Task: estimate the WC result for the AuS₄V₂ (1 0 0) surface (space group Imm2) (7.8 Å thick film).
Answer: work function 4.77 eV

Task: estimate the LDA result for a neutral missing Mg atom (site 2 of 3) in Cd₃Mg₃S₂Se₄ (space group Cm) (supercell of 36 atoms) (remark: doubtful: the moment doesn't fit the electron count, so bands are partly filled on this k-mesh).
Answer: net spin moment of the cell 1.413 μB and largest spin moment on one atom 0.188 μB

Task: estimate the LDA result for a neutral missing S atom (site 2 of 3) in InNa₅S₄ (space group P2₁/m) (supercell of 40 atoms).
Answer: theoretical widest gap near the Fermi level 1.437 eV and theoretical gap between filled and empty levels 1.437 eV

Task: estimate the MACE-MPA-0 (machine-learned potential) result for the Ga₂InSb₃ (1 1 0) surface (space group Cmc2₁) (8.6 Å thick film).
Answer: surface energy 0.37 J/m2